DFT results

Q: What does HSE give for Bi replacing Sc (Bi_{Sc}) in rock-salt ScSe (space group Fm-3m, cubic) (1 in 16)?
A: The DOS near EF (about ±0.4 eV) is 0.544 states/eV per atom.

Q: What does r²SCAN+D3(BJ) give for Ru replacing Ti (Ru_{Ti}) in h-TiAl₂ (1 in 12)?
A: The DOS near EF (about ±0.4 eV) is 0.468 states/eV per atom.

Task: estimate the HISS result for Sb replacing As (Sb_{As}) in Sr₅Si₂As (space group Fmmm, orthorhombic) (1 in 4).
Answer: DOS near EF (about ±0.4 eV) 0.246 states/eV per atom

Q: What does r²SCAN give for TaWC (space group P-3m1, trigonal)?
A: The DOS near EF (about ±0.4 eV) is 0.331 states/eV per atom.

Q: What does HSE give for the neutral Ge vacancy (V_{Ge}) in Sc₂RhGeSi (space group C2/m, monoclinic) (30-atom cell)?
A: The DOS near EF (about ±0.4 eV) is 0.461 states/eV per atom.

Q: What does OFR2 give for YCo₂SiP (space group I4mm, tetragonal)?
A: The DOS near EF (about ±0.4 eV) is 0.588 states/eV per atom, the spin polarisation near the Fermi level is 24.02 % and the largest atomic spin magnetic moment is 0.346 μB.

Task: estimate the r²SCAN result for the neutral Ru vacancy (V_{Ru}) (site 2 of 3) in Sc₄Ru₃Pd (space group P4/mmm, tetragonal) (32-atom cell).
Answer: DOS near EF (about ±0.4 eV) 0.460 states/eV per atom

Task: estimate the vdW-DF-cx result for Au replacing Pt (Au_{Pt}) in PtPdGe₄ (space group R-3m, rhombohedral) (1 in 4).
Answer: DOS near EF (about ±0.4 eV) 0.460 states/eV per atom

Q: What does GGA-PBEsol give for Si replacing Ge (Si_{Ge}) (site 1 of 3) in La₂Pd₃AgGe₄ (space group C222, orthorhombic) (1 in 12)?
A: The DOS near EF (about ±0.4 eV) is 0.483 states/eV per atom.

Q: What does HSE give for W₂Fe₃P (space group P6₃/mmc, hexagonal)?
A: The DOS near EF (about ±0.4 eV) is 0.312 states/eV per atom, the spin polarisation near the Fermi level is -3.50 % and the largest atomic spin magnetic moment is 2.949 μB.

Task: estimate the r²SCAN result for Sr₂Pt₃AgSb₄ (space group C222, orthorhombic).
Answer: DOS near EF (about ±0.4 eV) 0.355 states/eV per atom

Task: estimate the r²SCAN-L result for a neutral W interstitial (Wᵢ) in HfW₂C₂ (space group R-3m, rhombohedral) (35-atom cell).
Answer: DOS near EF (about ±0.4 eV) 0.431 states/eV per atom